Calculated properties

ωB97M-V//r2SCAN+rVV10 predicts that the reaction Ru(chd)(CO)3 → Ru(chd)(CO)2* + CO (Ru(chd)(CO)3 = tricarbonyl(1,3-cyclohexadiene)ruthenium) at a full inhibitor layer of butanal (bound by butanal → C4H8O*; 0.9 per nm²) on amorphous Si3N4 with 4.3 NH2 and 4.3 NH per nm² (1.16 nm² cell) (remark: not checked against measurements; an unconfirmed saddle; its edge-sharing tetrahedra may be unusually reactive; one patch of a glass that a learned potential made; the slab has a lower form) has an apparent activation energy relative to the separated reactants of 0.76 eV, a reaction barrier from the adsorbed state of 1.64 eV and a ΔE_TS, inhibited minus uninhibited surface, each at its best site of 0.00 eV.

r2SCAN+rVV10 gives the reaction [C8H18O3P]* + Ru(tmm)(CO)3 → [C8H18O3P]Ru(tmm)(CO)2* + CO (Ru(tmm)(CO)3 = tricarbonyl(trimethylenemethane)ruthenium) at a full inhibitor layer of octylphosphonic acid (bound by OctPO3H2 + OH* → PC8H18O3* + H2O; 0.7 per nm²) on methylated amorphous SiO2 (a model of SiOCH), with 2.8 Si-CH3 and 1.4 OH per nm² (1.45 nm² cell) (remark: not checked against measurements; an unconfirmed saddle; one patch of a glass that a learned potential made; the slab may have a lower form) an apparent activation energy relative to the separated reactants of 1.35 eV and a reaction barrier from the adsorbed state of 1.98 eV.

r2SCAN+rVV10 gives the reaction Ru(EtCp)(NC4H4) → C11H12NRu* + H* (by C-H scission; Ru(EtCp)(NC4H4) = (ethylcyclopentadienyl)(pyrrolyl)ruthenium) at a full inhibitor layer of acetic acid (bound by AcOH → C2H3O2* + ½ H2; 7.6 per nm²), less one molecule per cell, on pristine Ru(0001) (1.57 nm² cell) (remark: not checked against measurements; the top may be a constrained point on the way into the layer) an apparent activation energy relative to the separated reactants of 1.07 eV, a reaction barrier from the adsorbed state of 1.71 eV and a ΔE_TS, inhibited minus uninhibited surface, each at its best site of 4.53 eV.

optB88-vdW//r2SCAN+rVV10 predicts that the reaction [Cl]* + Hf(NMe2)4 → NMe2* + [Cl]Hf(NMe2)3 (Hf(NMe2)4 = tetrakis(dimethylamido)hafnium) at a full inhibitor layer of chlorotrimethylsilane (bound by SiMe3Cl → SiC3H9* + Cl*; 2.0 per nm²) on pristine W(110) (1.48 nm² cell) (remark: not checked against measurements; from a constrained structure, not a true saddle) has an apparent activation energy relative to the separated reactants of 0.29 eV and a reaction barrier from the adsorbed state of 1.42 eV.

HSE06-D3(BJ)//r2SCAN+rVV10 gives the reaction Si3H8 → SiH(SiH3)2* + H* on amorphous Al2O3 with 7.2×10¹⁴ OH/cm² (1.11 nm² cell) (remark: r2SCAN+rVV10 missed its lab check on barriers; a higher saddle may lie on the way; one patch of a glass that a learned potential made; the slab has a lower form) an apparent activation energy relative to the separated reactants of 0.53 eV.